According to PBE+D3(BJ), monoclinic HfPtS4 (hafnium platinum sulfide) (P2/m) has a lattice constant a of 5.633 Å, a lattice constant b of 3.590 Å, a lattice constant c of 5.862 Å, a density of 7.035 g/cm³, a mean distance to the nearest neighbour of 2.441 Å and a β of the conventional cell of 92.28 °. At the PBEsol level, t-lanthanum niobate (-3% (001) biaxial strain) shows a lattice constant a of 5.212 Å, a lattice constant c of 11.85 Å, a density of 6.105 g/cm³, a mean distance to the nearest neighbour of 1.950 Å, a shortest distance from La to its first shell of neighbours of 2.417 Å and a longest distance from La to its first shell of neighbours of 2.498 Å. In the lab, unstrained LaNbO4 (monoclinic, C2/c) shows a density of 5.906 g/cm³ (powder, X-ray density, XRD unit cell). At the PBEsol level, orthorhombic W3MoO12 (tungsten molybdenum oxide) (Pmm2) (-3% (001) biaxial strain) shows a lattice constant a of 5.160 Å, a lattice constant b of 10.32 Å, a lattice constant c of 4.083 Å, a density of 6.409 g/cm³, a mean distance to the nearest neighbour of 1.799 Å and a shortest distance from Mo to its first shell of neighbours of 1.706 Å. At the r²SCAN level, monoclinic WMoO6 (tungsten molybdenum oxide) (P21) shows a lattice constant a of 3.936 Å, a lattice constant b of 7.586 Å, a lattice constant c of 7.362 Å, a density of 5.677 g/cm³, a mean distance to the nearest neighbour of 1.780 Å and a β of the conventional cell of 90.02 °. According to PBEsol, Pb5Si6 (C2/c) (at 6 GPa) has a lattice constant a of 9.374 Å, a lattice constant b of 8.370 Å, a lattice constant c of 12.09 Å, a density of 8.436 g/cm³, a mean distance to the nearest neighbour of 2.576 Å and a mean distance from the Pb site to its first shell of neighbours of 3.067 Å. At the PBEsol level, monoclinic Ti2WNiSi4 (titanium tungsten nickel silicide) (Pm) shows a lattice constant a of 4.966 Å, a lattice constant b of 3.654 Å, a lattice constant c of 6.088 Å, a density of 6.835 g/cm³, a mean distance to the nearest neighbour of 2.399 Å and a β of the conventional cell of 97.66 °. According to PBE+U, Mn2V3O8 (P63mc) has a lattice constant a of 5.974 Å and a lattice constant c of 9.825 Å. According to PBEsol, orthorhombic W2MoSi6 (tungsten molybdenum silicide) (C222) (+1.5% (001) biaxial strain) has a lattice constant a of 4.644 Å, a lattice constant b of 8.052 Å, a lattice constant c of 6.532 Å, a density of 8.594 g/cm³, a mean distance to the nearest neighbour of 2.549 Å and a shortest distance from Si to its first shell of neighbours of 2.542 Å.